First-principles data

Compound  Symmetry  Case  Method  Remark  Formation enthalpy [eV/atom]
CaY2InN  P4/mmm  -  r2SCAN meta-GGA  -  -1.12
monoclinic PdYGe2  P21/m  -  HSE06 hybrid DFT  doubtful: it includes the strain energy of another functional's geometry  -0.85
tetragonal RhLa3Se2  I4/mmm  -  optB88-vdW  doubtful: it includes the strain energy of another functional's geometry  -1.56
tetragonal Au2Cs3Br  P4/mmm  -  r²SCAN+D3(BJ)  doubtful: it includes the strain energy of another functional's geometry  -0.93
orthorhombic Ru3NbTa2GeSi2  Amm2  -  LAK  doubtful: it includes the strain energy of another functional's geometry  -0.57
cubic In4Rh3La  Im-3m  -  LDA+SOC  doubtful: it includes the strain energy of another functional's geometry  0.08
tetragonal GaNbZr  I4/mmm  -  HSE06 hybrid DFT  doubtful: it includes the strain energy of another functional's geometry  -0.52
orthorhombic Cd3MgTe2Se2  Cmm2  -  HSE06 hybrid DFT  -  -0.79
trigonal Ga6Hf10N  P-31m  -  r2SCAN meta-GGA  -  -0.72
orthorhombic Sn4InSr  Immm  -  HSE06 hybrid DFT  doubtful: it includes the strain energy of another functional's geometry  -0.24
monoclinic Al2ScN3  Cm  -  DFT (PBEsol)  -  -1.52
rhombohedral Sn4Pt3  R-3m  -  MACE-MPA-0 (machine-learned potential)  -  -0.52
Rb3CrH6  Fm-3m  -  r2SCAN meta-GGA  -  -0.28
orthorhombic Al8SiCN4S2  Amm2  -  r2SCAN meta-GGA  -  -0.86
Ge4Se3Te  P21/m  sheet, 1 layer  rev-vdW-DF2  -  -0.07
monoclinic SnHf2S4Se2  Cm  nanosheet, 1 monolayer  PET-MAD-S 1.6+D3(BJ) (machine-learned potential)  -  -1.27